Calculated properties

Mg3Cd2Zn3O8 (Cm) by r²SCAN -> enthalpy of formation -1.98 eV per atom
Nb4W5Co (#123) by PET-OMat-S (machine-learned potential) -> enthalpy of formation 0.08 eV per atom
LaNiO3 (#221) by RPA@r²SCAN -> enthalpy of formation -2.33 eV per atom
RhAgF6 (#148) by TM (remark: doubtful: it includes the strain energy of another functional's geometry) -> enthalpy of formation -1.43 eV per atom
AlIn3Se4 (#1), P1 atomic arrangement with 50% mixed pairs by PET-MAD-S 1.6+D3(BJ) (machine-learned potential) -> enthalpy of formation -0.71 eV per atom
CsHgAs3O6 (#146) by GGA-PBEsol -> enthalpy of formation -1.18 eV per atom
TaTiPt2 (P4/mmm) by LAK (remark: doubtful: it includes the strain energy of another functional's geometry) -> enthalpy of formation -0.69 eV per atom
CuScS2 (I-42d) by PET-OMAD-S (machine-learned potential) -> enthalpy of formation -1.18 eV per atom